Simulation summary

| formula | symmetry | functional | result |
|---|---|---|---|
| C$_{2}$CrY | P6$_{3}$/mmc, No. 194 | r2SCAN | Y-4d N(E$_{F}$) per eV per Y atom 0.40; Cr-3d N(E$_{F}$) per eV per Cr atom 0.88; C-2p N(E$_{F}$) per eV per C atom 0.099 |
| Pr$_{2}$(C$_{2}$O$_{4}$)(HPO$_{3}$)$_{2}$·4H$_{2}$O | P$\bar{1}$, No. 2 | r2SCAN | effective mass of electrons in the [011] direction 8.4 m0; m$_{n}$* at 3° to the bc-plane normal 49 m0 |
| Au8Zn2Al | C2/m | r2SCAN | reflectance at 450 nm 62 %; reflectance at 550 nm 71 %; reflectance at 633 nm 75 %; reflectance at 650 nm 76 % |
| CrTa$_{5}$ | C2/m, No. 12 | r2SCAN | avg. spin mag. moment per Cr (own + induced) 0.41 μB |
| NiRh$_{2}$Te$_{4}$ | C2/m, No. 12 | r2SCAN | rigidity modulus 37.4 GPa; elastic modulus (E) 96.4 GPa; Poisson's ratio 0.29; calculated density 8.48 g cm⁻³; incompressibility K 74.6 GPa; A$_{U}$ 0.53 |
| C7H4N3OTl | P21/c | r2SCAN + spin-orbit coupling | spin-orbit-induced spin splitting in the valence band 0.00 meV; spin-splitting parameter α of the valence band 0.00 eV Å; CB spin splitting 0.00 meV; conduction band spin splitting parameter α$_{c}$ 0.00 eV Å |
| CrMnO$_{6}$Y$_{2}$ | P2$_{1}$/c, No. 14 | HSE06 | size of the largest magnetic moment inside any manganese atomic sphere 3.28 μB; size of the largest magnetic moment inside any chromium atomic sphere 2.39 μB |
| CLaNi | P4$_{2}$/mmc, No. 131 | r2SCAN | Fermi-level density of states 0.37 per eV per atom |